Simulation summary

When gaseous In(OH)(Me-amd)2 (name: bis(N,N'-dimethylacetamidinato)(hydroxo)indium) is calculated with ωB97X-D3(BJ), the largest N-In-O angle is 119 degrees.